## ZrLuN2 (space group P4/mmm)
DFT-PBEsol results
density of states within about 0.2 eV of the Fermi level: 0.217 states/eV per atom
mean Fermi velocity: 9.160 10⁵ m/s
shear modulus (Hill average): 170.3 GPa
Young's modulus (Hill average): 409.6 GPa
elastic constant C11: 445.8 GPa
elastic constant C12: 149.6 GPa